Simulation summary

Calculations on the Zn-O bond-breaking step in the etching of In, Ga, Zn or Sn oxide (e.g. IGZO or ITO, modeled by the Zn(OH)(H₂O)₂-OZn(OH)(H₂O)₂ cluster) by aqueous OH⁻ (hydrolysis in 1 M etchant with 3 extra explicit solvent waters) with LC-ωPBE-D3(BJ)/SMD//B3LYP-D4 (remark: this method missed its lab check; the metal has fewer neighbors than in many solids, so may react far more easily than its film; the metal may hold too few waters; ωB97M-V's barriers on metals are below measured ones; forms with a further bridge, which can be much lower, were left out) yield a Gibbs energy barrier at 25 °C (largest rise from the reactants or any minimum reached first) of 45.4 kJ/mol and a log10 of the Eyring rate per bond in s⁻¹ (25 °C, 1 mol/L of etchant) of 4.8.

Calculations on the aqueous cleavage of the Si-Si bond of SiH(GeH3)2-SiH3 (a cluster model of SiGe) by HF (3 further explicit waters, etchant at 1 mol/L, direct path with no adduct) with r2SCAN-D4/SMD//B3LYP-D4 (remark: this method missed its lab check) yield a Gibbs energy barrier at 25 °C (largest rise from the reactants or any minimum reached first) of 122.1 kJ/mol and a log10 of the Eyring rate per bond in s⁻¹ (25 °C, 1 mol/L of etchant) of -8.6.

Calculations on the aqueous cleavage of the Si-O bond of Si(OH)2(O⁻)-OSiH3 (a cluster model of SiO2 in an alkali) by water (helped by H3PO4) (plus 3 explicit H2O, etchant conc. 1 M, proceeding associatively on a path other than the lowest found) with r2SCAN-D4/SMD//B3LYP-D4 (remark: this method missed its lab check) yield a Gibbs energy barrier at 25 °C (largest rise from the reactants or any minimum reached first) of 62.5 kJ/mol.

Calculations on the aqueous reaction between HF and Si(OH)₃-CH₂CH₂SiH₃ (a cluster analogue of SiC or SiCO) that breaks the Si–C linkage (plus 3 explicit H2O, etchant conc. 1 M, proceeding associatively on a path other than the lowest found) with ωB97M-V/SMD//B3LYP-D4 (remark: this method missed its lab check) yield a Gibbs energy barrier at 25 °C (largest rise from the reactants or any minimum reached first) of 169.1 kJ/mol.

With ωB97M-V/SMD//B3LYP-D4, we obtain for the reaction in which aqueous H₂O₂ retains its O–O bond while splitting the Ti–N bond of a Ti(OH)₃-NH₂ cluster mimicking an oxidized titanium nitride surface (plus 3 explicit H2O, etchant conc. 1 M, route beginning with attachment of the incoming group to the metal) (remark: this method missed its lab check; the metal has fewer neighbors than in many solids, so may react far more easily than its film; the metal may hold too few waters; ωB97M-V's barriers on metals are below measured ones) a Gibbs energy barrier at 25 °C (largest rise from the reactants or any minimum reached first) of 53.4 kJ/mol and a log10 of the Eyring rate per bond in s⁻¹ (25 °C, 1 mol/L of etchant) of 3.4.

Calculations on H₃O⁺-promoted acid hydrolysis of the Si-Br bond of the halogen-etched Si model cluster SiH₂(SiH₃)-Br in water (3 added explicit waters, c(etchant) = 1 mol/L, along the associative path) with ωB97M-V/SMD//B3LYP-D4 (remark: this method missed its lab check; rough, as its top isn't a saddle; probably too high, as the hydronium must stay beside the bond) yield a Gibbs energy barrier at 25 °C (largest rise from the reactants or any minimum reached first) of 54.4 kJ/mol, a log10 of the Eyring rate per bond in s⁻¹ (25 °C, 1 mol/L of etchant) of 3.3 and a log10 of the second-order Eyring rate constant per bond in L mol⁻¹ s⁻¹ (25 °C, dilute limit) of 3.3.

With LC-ωPBE-D3(BJ)/SMD//B3LYP-D4, we obtain for the cleavage of the Ga–N bond by aqueous OH⁻ in the GaCl₂(H₂O)-NH₂ cluster model of GaN (hydrolysis in 1 M etchant with 3 extra explicit solvent waters) (remark: this method missed its lab check; the metal has fewer neighbors than in many solids, so may react far more easily than its film; the metal may hold too few waters; ωB97M-V's barriers on metals are below measured ones) a Gibbs energy barrier at 25 °C (largest rise from the reactants or any minimum reached first) of 27.0 kJ/mol and a log10 of the Eyring rate per bond in s⁻¹ (25 °C, 1 mol/L of etchant) of 8.1.

With PBE0-D3(BJ)/SMD//B3LYP-D4, we obtain for hydrolysis of the Si–Ge bond in the SiGe cluster model SiH(OH)₂-GeH₃ by H2O in aqueous solution (microsolvated by 3 additional waters, in pure water, associative channel) (remark: this method missed its lab check; a lower path may exist; ωB97M-V's barriers for Ge and SiGe are far above those from measured etch rates) a Gibbs energy barrier at 25 °C (largest rise from the reactants or any minimum reached first) of 77.0 kJ/mol and a log10 of the Eyring rate per bond in s⁻¹ (25 °C, in pure water) of -0.7.

With LC-ωPBE-D3(BJ)/SMD//B3LYP-D4, we obtain for the aqueous-phase H₂O₂ oxidation of the Si(SiH₃)(OH)F-SiH₃ cluster model of Si at its Si-Si bond (1 M etchant, +3 explicit H2O, multi-step oxidation) (remark: this method missed its lab check) a Gibbs energy barrier at 25 °C (largest rise from the reactants or any minimum reached first) of 112.8 kJ/mol and a log10 of the Eyring rate per bond in s⁻¹ (25 °C, 1 mol/L of etchant) of -7.0.

Calculations on the aqueous cleavage of the Ga-O bond of Ga(OH)2(H2O)-OGa(OH)2(H2O) (a cluster model of Ga2O3) by HBr (3 further explicit waters, etchant at 1 mol/L, its parts already together, a path on which the metal first binds the new group) with PBE0-D3(BJ)/SMD//B3LYP-D4 (remark: this method missed its lab check; the metal has fewer neighbors than in many solids, so may react far more easily than its film; the metal may hold too few waters; ωB97M-V's barriers on metals are below measured ones; forms with a further bridge, which can be much lower, were left out) yield a Gibbs energy barrier at 25 °C (largest rise from the reactants or any minimum reached first) of 38.6 kJ/mol and a log10 of the Eyring rate per bond in s⁻¹ (25 °C, 1 mol/L of preassociated etchant) of 6.0.

With ωB97M-V/C-PCM//B3LYP-D4, we obtain for the aqueous cleavage of the P-O bond of PO(OH)2-OSi(OH)3 (a cluster model of phosphosilicate glass) by HF2⁻ (3 further explicit waters, etchant at 1 mol/L, associative path) (remark: this method missed its lab check) a Gibbs energy barrier at 25 °C (largest rise from the reactants or any minimum reached first) of 103.0 kJ/mol and a log10 of the Eyring rate per bond in s⁻¹ (25 °C, 1 mol/L of etchant) of -5.2.

With PBE0-D3(BJ)/SMD//B3LYP-D4, we obtain for the aqueous cleavage of the Si-Si bond of SiH(SiH3)F-SiH3 (a cluster model of silicon) by OH⁻ (3 further explicit waters, etchant at 1 mol/L, an alternative to the lowest path found, associative path) (remark: this method missed its lab check) a Gibbs energy barrier at 25 °C (largest rise from the reactants or any minimum reached first) of 38.4 kJ/mol.